With DFT (PBEsol), we obtain for ZnCdSSe [P3m1] (+2.4% strain applied along the [0001] axis) a minimum optical phonon frequency ω_min at the Γ point (imaginary modes negative) of 47.59 cm-1. With DFT (PBEsol), we obtain for Zn₂MgCd₃O₆ [P31m] (+1% strain applied along the [112̄0] axis) a minimum optical phonon frequency ω_min at the Γ point (imaginary modes negative) of 68.96 cm-1. Calculations on MoHfN₂ [P6̄m2] with DFT (PBE) yield a minimum optical phonon frequency ω_min at the Γ point (imaginary modes negative) of 108.7 cm-1. With r²SCAN+D3(BJ), we obtain for wurtzite AlN ((0001) in-plane biaxial strain of +1.5%) a minimum optical phonon frequency ω_min at the Γ point (imaginary modes negative) of 254.8 cm-1, an average high-frequency dielectric constant of 4.220, a directionally averaged long-wavelength refractive index of 2.054 and a double refraction (n_e − n_o) of 0.040. As measured, unstrained AlN (P63mc) has an electronic permittivity of 4.6. As measured, unstrained AlN (wurtzite, P63mc) has a refractive index of 2.15 (300 K, infrared).